DFT results

At the r2SCAN meta-GGA level, Li3Mg2RuO6 (C2/m) shows a net magnetization of 0.0 μB/atom.
According to r2SCAN meta-GGA, CsRbKTe3 (Amm2) has a density of 3.64 g/cm^3, an E_compound − E_competing phases of 10 meV/atom and a cohesive energy per atom of 2.55 eV per atom.
According to r2SCAN+U, Mn2FeRuO6 (R3, no. 146) has a volume per atom of 11 Å^3/atom.
At the r2SCAN+rVV10 level, LiMnSb (P4_222, no. 93) shows a computed band-gap energy of 1.0 eV.
At the r2SCAN meta-GGA level, manganese monoselenide (P-43n, no. 218) shows a maximum local moment m_max of 4.25 μ_B, a saturation magnetic polarisation Js of 0.00 T and a min(E_non-FM) − EFM of -125.7 meV per magnetic atom.
At the r2SCAN meta-GGA level, Sc2ZnAl3 (P63/mmc) shows a computed band-gap energy of 0.0 eV.
At the HSE06 hybrid DFT level, CaLu2HfO6 (R3, no. 146) shows an E_form of -3.5 eV per atom.
According to r2SCAN meta-GGA, PbHgF4 (Fddd, no. 70) has a net magnetization of 0.0 μB/atom.